Calculated properties

According to PET-OMat-S (machine-learned potential), tetragonal GaIn$_2$N$_4$Y [#111] has a bulk modulus of 122 GPa.
According to PBEsol, tetragonal GaHfTaZn [#119] has a bulk modulus of 148 GPa.
According to PBEsol, tetragonal Au$_3$Co [#123] (remark: not the ground state) has a bulk modulus of 178 GPa.
At the PET-OMAD-S (machine-learned potential) level, GaAl3As4 [Cm] shows a bulk modulus of 69 GPa.
According to PET-OMAD-S (machine-learned potential), CaIn4Bi2 [C2/m] has a bulk modulus of 42 GPa.
At the PBEsol level, trigonal Cd$_2$MgSSe$_2$ [#156] shows a bulk modulus of 73 GPa.
According to PET-OMat-S (machine-learned potential), LaScAsTe [R3m] has a bulk modulus of 63 GPa.
At the PBEsol level, hexagonal Co$_5$Mo [#189] shows a bulk modulus of 269 GPa.
According to PBEsol, tetragonal AgHf$_4$Rh [#123] has a bulk modulus of 140 GPa.
At the PET-OMat-S (machine-learned potential) level, monoclinic HfSi$_4$Ti$_2$Zr [#6] shows a bulk modulus of 144 GPa.
According to HSE06, rhombohedral B$_2$CdO$_6$Si [#148] has a bulk modulus of 174 GPa.
At the PBEsol level, Al2AsSb [C222] shows a bulk modulus of 62 GPa.